crystal & system & functional & remark & ²⁹Si principal hyperfine coupling constant (smallest in magnitude) [MHz] & intermediate-magnitude principal value of the ²⁹Si hyperfine tensor [MHz] & silicon-29 hyperfine interaction along the principal axis of strongest coupling [MHz] \\
\hline
3C-silicon carbide & B$_\text{C}$-V$_\text{C}$ complex, 3C polytype, charge 0, spin 1/2, about Cs symmetry, nucleus: Si with 3 C at 1.86 to 1.91 Å, 3.19 Å from the atom with the most spin, mean of 2 alike & HSE06 & the isotropic part lacks core polarization & -94.8 & -97.3 & -144 \\